Formula  Symmetry  System  Functional  Calculated widest gap near the Fermi level [eV]  Calculated gap between filled and empty levels [eV]  Net spin moment of the cell [μB]  Largest spin moment on one atom [μB]
Na3LiI4  Cmmm  Zn_Na defect (site 2 of 2), 1 in 12  HSE  2.192  0.866  1  0.528